r2SCAN+rVV10, by a search for non-collinear orders predicts that Cl6 Cu2 Tc1 [R-3, #148] has a net magnetisation with non-collinear spins allowed of 0.00 μB per formula unit.